* IGZO (P2/m), V<sub>Zn</sub>–Hf<sub>In</sub> pair, Ga and Zn ordered in rows, charge -1, on the In site with 6 O at 2.17 to 2.23 Å, atom: Hf with 7 O at 1.99 to 2.43 Å, part of the defect: PBEsol ΔSCF on r2SCAN geometries (remark: such values missed their lab check, which had only other elements; the frozen core may make Hf's shifts 10 to 20% too large) Hf 4f XPS chemical shift vs. Hf on the Ga site (q = +1) -0.57 eV
* AlMe3 adsorbed on bare MgO(100), coverage 0.71 per nm², intact: rev-vdW-DF2//r2SCAN+rVV10 (remark: not checked against measurements) ΔE<sub>ads</sub> relative to ½ Al2(CH3)6(g) -1.21 eV